indium(III) arsenide, C_In, q = +1, n_def = 1 × 10²⁰ cm⁻³, no scattering by free carriers by PBEsol (partly with r²SCAN force constants) + T-matrix and Boltzmann transport (remark: the same calculation in r2SCAN missed its lab check on dopants that give free carriers; from a small supercell, whose images affect the defect strongly; the host's gap nearly or wholly closes in this functional) => average mass-only phonon-defect scattering rate at 0.5 THz 0.057 ns⁻¹, average mass-only phonon-defect scattering rate at 1 THz 1.2 ns⁻¹, average mass-only phonon-defect scattering rate at 1.5 THz 15 ns⁻¹, average mass-only phonon-defect scattering rate at 2 THz 40 ns⁻¹
aluminum antimonide, Be_Al, q = -1, n_def = 1 × 10²⁰ cm⁻³, no scattering by free carriers by HSE06 (partly with r²SCAN force constants) + T-matrix and Boltzmann transport (remark: the same calculation in r2SCAN missed its lab check on dopants that give free carriers) => average mass-only phonon-defect scattering rate at 0.5 THz 0.0013 ns⁻¹, average mass-only phonon-defect scattering rate at 1 THz 0.025 ns⁻¹, average mass-only phonon-defect scattering rate at 1.5 THz 0.21 ns⁻¹, average mass-only phonon-defect scattering rate at 2 THz 1.2 ns⁻¹, average mass-only phonon-defect scattering rate at 3 THz 2.3 ns⁻¹
zinc-blende AlP in F-43m, B on P's site, charge -2, no free-carrier scattering, 1e20 defects/cm³ by PBEsol (partly with r²SCAN force constants) + T-matrix and Boltzmann transport (remark: the same calculation in r2SCAN missed its lab check on dopants that give free carriers) => average mass-only phonon-defect scattering rate at 1 THz 0.022 ns⁻¹, average mass-only phonon-defect scattering rate at 1.5 THz 0.12 ns⁻¹, average mass-only phonon-defect scattering rate at 2 THz 0.41 ns⁻¹, average mass-only phonon-defect scattering rate at 3 THz 3.3 ns⁻¹, average mass-only phonon-defect scattering rate at 4 THz 14 ns⁻¹, average mass-only phonon-defect scattering rate at 6 THz 39 ns⁻¹
magnesia, Br_O, q = +1, n_def = 1 × 10²⁰ cm⁻³, no scattering by free carriers by PBEsol (partly with r²SCAN force constants) + T-matrix and Boltzmann transport (remark: the same calculation in r2SCAN missed its lab check on dopants that give free carriers) => average mass-only phonon-defect scattering rate at 2 THz 0.84 ns⁻¹, average mass-only phonon-defect scattering rate at 3 THz 6.3 ns⁻¹, average mass-only phonon-defect scattering rate at 4 THz 42 ns⁻¹, average mass-only phonon-defect scattering rate at 6 THz 150 ns⁻¹, average mass-only phonon-defect scattering rate at 8 THz 25 ns⁻¹, average mass-only phonon-defect scattering rate at 12 THz 20 ns⁻¹
aluminum nitride, P_N, q = +1, S = 1/2, n_def = 1 × 10²⁰ cm⁻³, no scattering by free electrons or holes by HSE06 (partly with r²SCAN force constants) + T-matrix and Boltzmann transport (remark: the same calculation in r2SCAN missed its lab check on dopants that give free carriers; leaves out scattering by the defect's spin or reorientation) => average mass-only phonon-defect scattering rate at 2 THz 0.047 ns⁻¹, average mass-only phonon-defect scattering rate at 3 THz 0.25 ns⁻¹, average mass-only phonon-defect scattering rate at 4 THz 0.90 ns⁻¹, average mass-only phonon-defect scattering rate at 6 THz 7.1 ns⁻¹, average mass-only phonon-defect scattering rate at 8 THz 20 ns⁻¹, average mass-only phonon-defect scattering rate at 12 THz 12 ns⁻¹
3C-silicon carbide, Ru_C, charge q = 0, n_def = 1×10²⁰ cm⁻³ by HSE06 (partly with r²SCAN force constants) + T-matrix and Boltzmann transport (remark: the same calculation in r2SCAN missed its lab check; from a small supercell, whose images affect the defect strongly) => average mass-only phonon-defect scattering rate at 2 THz 0.83 ns⁻¹, average mass-only phonon-defect scattering rate at 3 THz 6.2 ns⁻¹, average mass-only phonon-defect scattering rate at 4 THz 39 ns⁻¹, average mass-only phonon-defect scattering rate at 6 THz 350 ns⁻¹, average mass-only phonon-defect scattering rate at 8 THz 92 ns⁻¹, average mass-only phonon-defect scattering rate at 12 THz 68 ns⁻¹
beta-Si3N4 in P63/m, Au on Si's site, charge -3, Au relaxed off the site, no free-carrier scattering, 1e20 defects/cm³ by HSE06 (partly with r²SCAN force constants) + T-matrix and Boltzmann transport (remark: the same calculation in r2SCAN missed its lab check on dopants that give free carriers; this method makes the pure crystal's conductivity far too high) => average mass-only phonon-defect scattering rate at 2 THz 8.0 ns⁻¹, average mass-only phonon-defect scattering rate at 3 THz 120 ns⁻¹, average mass-only phonon-defect scattering rate at 4 THz 450 ns⁻¹, average mass-only phonon-defect scattering rate at 6 THz 140 ns⁻¹, average mass-only phonon-defect scattering rate at 8 THz 82 ns⁻¹, average mass-only phonon-defect scattering rate at 12 THz 72 ns⁻¹
diamond (carbon), K_C, q = +1, S = 2/2, without phonon–carrier scattering, n_def = 1×10²⁰ cm⁻³ by r²SCAN + T-matrix and Boltzmann transport (remark: this method missed its lab check on dopants that give free carriers; leaves out scattering by the defect's spin or reorientation) => average mass-only phonon-defect scattering rate at 4 THz 0.25 ns⁻¹, average mass-only phonon-defect scattering rate at 6 THz 1.6 ns⁻¹, average mass-only phonon-defect scattering rate at 8 THz 7.4 ns⁻¹, average mass-only phonon-defect scattering rate at 12 THz 140 ns⁻¹, average mass-only phonon-defect scattering rate at 16 THz 130 ns⁻¹, average mass-only phonon-defect scattering rate at 24 THz 70 ns⁻¹
aluminum arsenide, O_As, off-centre O configuration, q = +1, n_def = 1 × 10^20 cm^-3, phonon–electron scattering omitted by r²SCAN + T-matrix and Boltzmann transport (remark: this method missed its lab check on dopants that give free carriers) => average mass-only phonon-defect scattering rate at 0.5 THz 0.0094 ns⁻¹, average mass-only phonon-defect scattering rate at 1 THz 0.15 ns⁻¹, average mass-only phonon-defect scattering rate at 1.5 THz 0.80 ns⁻¹, average mass-only phonon-defect scattering rate at 2 THz 2.7 ns⁻¹, average mass-only phonon-defect scattering rate at 3 THz 19 ns⁻¹, average mass-only phonon-defect scattering rate at 4 THz 59 ns⁻¹
indium gallium zinc oxide in No. 160, S_O, ordered model, O site with 1 Ga and 3 Zn nearest neighbors, neutral defect density 1e20 cm⁻³ by HSE06 (partly with r²SCAN force constants) + T-matrix and Boltzmann transport (remark: the same calculation in r2SCAN missed its lab check; the real, disordered material conducts heat much less well) => average mass-only phonon-defect scattering rate at 0.5 THz 0.00029 ns⁻¹, average mass-only phonon-defect scattering rate at 1 THz 0.0046 ns⁻¹, average mass-only phonon-defect scattering rate at 1.5 THz 0.023 ns⁻¹, average mass-only phonon-defect scattering rate at 2 THz 0.079 ns⁻¹, average mass-only phonon-defect scattering rate at 3 THz 0.48 ns⁻¹, average mass-only phonon-defect scattering rate at 4 THz 1.4 ns⁻¹
alpha-Al2O3 in R-3c, Ni on Al's site, charge -1, 2 unpaired electrons, no free-carrier scattering, 1e20 defects/cm³ by PBEsol (partly with r²SCAN force constants) + T-matrix and Boltzmann transport (remark: the same calculation in r2SCAN missed its lab check on dopants that give free carriers; leaves out scattering by the defect's spin or reorientation) => average mass-only phonon-defect scattering rate at 2 THz 0.12 ns⁻¹, average mass-only phonon-defect scattering rate at 3 THz 0.80 ns⁻¹, average mass-only phonon-defect scattering rate at 4 THz 3.7 ns⁻¹, average mass-only phonon-defect scattering rate at 6 THz 64 ns⁻¹, average mass-only phonon-defect scattering rate at 8 THz 70 ns⁻¹, average mass-only phonon-defect scattering rate at 12 THz 31 ns⁻¹
germanium, Br_Ge, q = +1, n_def = 1 × 10²⁰ cm⁻³, no scattering by free carriers by PBEsol (partly with r²SCAN force constants) + T-matrix and Boltzmann transport (remark: the same calculation in r2SCAN missed its lab check on dopants that give free carriers; rough, as its electronic state depends on the k-points; the host's gap nearly or wholly closes in this functional) => average mass-only phonon-defect scattering rate at 0.5 THz 0.00014 ns⁻¹, average mass-only phonon-defect scattering rate at 1 THz 0.0028 ns⁻¹, average mass-only phonon-defect scattering rate at 1.5 THz 0.027 ns⁻¹, average mass-only phonon-defect scattering rate at 2 THz 0.23 ns⁻¹, average mass-only phonon-defect scattering rate at 3 THz 0.32 ns⁻¹, average mass-only phonon-defect scattering rate at 4 THz 0.085 ns⁻¹
zinc(II) oxide, Ni_Zn, q = +1, S = 3/2, without phonon–carrier scattering, n_def = 1×10²⁰ cm⁻³ by HSE06 (partly with r²SCAN force constants) + T-matrix and Boltzmann transport (remark: the same calculation in r2SCAN missed its lab check on dopants that give free carriers; leaves out scattering by the defect's spin or reorientation; the longest shear waves are probably too slow) => average mass-only phonon-defect scattering rate at 0.5 THz 0.00011 ns⁻¹, average mass-only phonon-defect scattering rate at 1 THz 0.0017 ns⁻¹
β-gallia in No. 12, Au_Ga, Ga_oct site, charge state +2, n_def = 1 × 10²⁰ cm⁻³, scattering by free carriers not included by PBEsol (partly with r²SCAN force constants) + T-matrix and Boltzmann transport (remark: the same calculation in r2SCAN missed its lab check on dopants that give free carriers; the longest shear waves are probably too slow) => average mass-only phonon-defect scattering rate at 1 THz 0.38 ns⁻¹
monoclinic HfO2 in P21/c, Mo on Hf's site, charge +2, no free-carrier scattering, 1e20 defects/cm³ by HSE06 (partly with r²SCAN force constants) + T-matrix and Boltzmann transport (remark: the same calculation in r2SCAN missed its lab check on dopants that give free carriers; the host's anharmonic force constants fit less well than usual) => average mass-only phonon-defect scattering rate at 1.5 THz 0.24 ns⁻¹, average mass-only phonon-defect scattering rate at 2 THz 0.80 ns⁻¹, average mass-only phonon-defect scattering rate at 3 THz 5.7 ns⁻¹, average mass-only phonon-defect scattering rate at 4 THz 23 ns⁻¹, average mass-only phonon-defect scattering rate at 6 THz 35 ns⁻¹, average mass-only phonon-defect scattering rate at 8 THz 50 ns⁻¹
silicon, Br_Si, q = +1, n_def = 1 × 10²⁰ cm⁻³, no scattering by free carriers by HSE06 (partly with r²SCAN force constants) + T-matrix and Boltzmann transport (remark: the same calculation in r2SCAN missed its lab check on dopants that give free carriers; rough, as its electronic state depends on the k-points) => average mass-only phonon-defect scattering rate at 1 THz 0.097 ns⁻¹, average mass-only phonon-defect scattering rate at 1.5 THz 0.60 ns⁻¹, average mass-only phonon-defect scattering rate at 2 THz 2.6 ns⁻¹, average mass-only phonon-defect scattering rate at 3 THz 61 ns⁻¹, average mass-only phonon-defect scattering rate at 4 THz 88 ns⁻¹, average mass-only phonon-defect scattering rate at 6 THz 43 ns⁻¹
gallium(III) nitride, Co_Ga, q = -1, S = 3/2, without phonon–carrier scattering, n_def = 1×10²⁰ cm⁻³ by HSE06 (partly with r²SCAN force constants) + T-matrix and Boltzmann transport (remark: the same calculation in r2SCAN missed its lab check on dopants that give free carriers; leaves out scattering by the defect's spin or reorientation) => average mass-only phonon-defect scattering rate at 1 THz 0.0010 ns⁻¹, average mass-only phonon-defect scattering rate at 1.5 THz 0.0054 ns⁻¹, average mass-only phonon-defect scattering rate at 2 THz 0.018 ns⁻¹, average mass-only phonon-defect scattering rate at 3 THz 0.10 ns⁻¹, average mass-only phonon-defect scattering rate at 4 THz 0.50 ns⁻¹, average mass-only phonon-defect scattering rate at 6 THz 3.7 ns⁻¹
gallium(III) phosphide, H_P, uncharged, H shifted off its lattice site, akin to an interstitial next to a vacancy, 1E20 defects per cm³ by r²SCAN + T-matrix and Boltzmann transport (remark: this method missed its lab check) => average mass-only phonon-defect scattering rate at 0.5 THz 0.0016 ns⁻¹, average mass-only phonon-defect scattering rate at 1 THz 0.027 ns⁻¹, average mass-only phonon-defect scattering rate at 1.5 THz 0.15 ns⁻¹, average mass-only phonon-defect scattering rate at 2 THz 0.53 ns⁻¹, average mass-only phonon-defect scattering rate at 3 THz 4.6 ns⁻¹
indium(III) nitride, F_N, q = +2, n_def = 1 × 10²⁰ cm⁻³, no scattering by free carriers by PBEsol (partly with r²SCAN force constants) + T-matrix and Boltzmann transport (remark: the same calculation in r2SCAN missed its lab check on dopants that give free carriers; the host's gap nearly or wholly closes in this functional) => average mass-only phonon-defect scattering rate at 0.5 THz 4e-05 ns⁻¹, average mass-only phonon-defect scattering rate at 1 THz 0.00063 ns⁻¹, average mass-only phonon-defect scattering rate at 1.5 THz 0.0032 ns⁻¹, average mass-only phonon-defect scattering rate at 2 THz 0.011 ns⁻¹, average mass-only phonon-defect scattering rate at 3 THz 0.059 ns⁻¹, average mass-only phonon-defect scattering rate at 4 THz 0.039 ns⁻¹
cubic BAs in F-43m, W on B's site, charge -1, W relaxed off the site, like an interstitial beside a vacancy, no free-carrier scattering, 1e20 defects/cm³ by HSE06 (partly with r²SCAN force constants) + T-matrix and Boltzmann transport (remark: the same calculation in r2SCAN missed its lab check on dopants that give free carriers; rough, as its electronic state depends on the k-points; rough, as it relaxed to another structure than r2SCAN's; that move may be an artifact of one k-point) => average mass-only phonon-defect scattering rate at 1.5 THz 1.7 ns⁻¹, average mass-only phonon-defect scattering rate at 2 THz 8.5 ns⁻¹, average mass-only phonon-defect scattering rate at 3 THz 220 ns⁻¹, average mass-only phonon-defect scattering rate at 4 THz 100 ns⁻¹, average mass-only phonon-defect scattering rate at 6 THz 42 ns⁻¹, average mass-only phonon-defect scattering rate at 8 THz 68 ns⁻¹
zincblende Ge₀.₅Si₀.₅, Ta_Si, ordered model, q = +1, Ta relaxed off-site, interstitial–vacancy-like geometry, without phonon–carrier scattering, n_def = 1×10²⁰ cm⁻³ by r²SCAN + T-matrix and Boltzmann transport (remark: this method missed its lab check on dopants that give free carriers; the real, disordered material conducts heat much less well) => average mass-only phonon-defect scattering rate at 0.5 THz 0.046 ns⁻¹, average mass-only phonon-defect scattering rate at 1 THz 1.0 ns⁻¹, average mass-only phonon-defect scattering rate at 1.5 THz 10 ns⁻¹, average mass-only phonon-defect scattering rate at 2 THz 130 ns⁻¹, average mass-only phonon-defect scattering rate at 3 THz 56 ns⁻¹, average mass-only phonon-defect scattering rate at 4 THz 36 ns⁻¹